First-principles data

Within DFT (PBEsol), Ba2SiGeF12 (C2/m, No. 12) is found to have a volume per atom of 13.4 A^3/atom.
Within DFT (PBE), MoVB2 (molybdenum vanadium boride) (I41md, No. 109) is found to have a D_calc of 7.171 g/cm3, a mean nearest-neighbour (NN) spacing of 2.057 Å, a unit cell dimension a of 3.066 Å, a c of 16.61 Å and a ⟨d⟩ from the V site to its 7 NNs of 2.299 Å.
the Cu-Ir-Ni compound CuIr3Ni2 (P3m1, No. 156) was studied in DFT (PBE), where its DOS within ~0.2 eV of EF equals 1.289 states/eV per atom, its spin polarisation near the Fermi level equals -14.09 % and its maximum local spin moment equals 0.715 μ_B.
Ca3HfTi2O9 (calcium hafnium titanium oxide) (P-3m1, No. 164) was studied in MACE-MPA-0 (machine-learned potential), where its volume per atom equals 12.5 A^3/atom.
the Ni-Ag compound Ni3Ag (Fm-3m, No. 225) was studied in DFT (PBE), where its lowest zone-centre optic mode frequency (negative when imaginary) equals 156.6 cm⁻¹.
Within MACE-MPA-0 (machine-learned potential), NaLaTi2O6 (sodium lanthanum titanate) (Amm2, No. 38) (+5.4% shear strain between [010] and [001]) is found to have a total energy per atom referenced to zero strain of 6.700 meV/atom and a shearing stress (τ) of 3.414 GPa.
TaSnSe4 (P-3m1) was studied in PBE+D3(BJ), where its volume per atom equals 22.7 A^3/atom.
Ta2SiGe (Pmmm) was studied in DFT (PBE), where its ΔEf equals -0.13 eV per atom.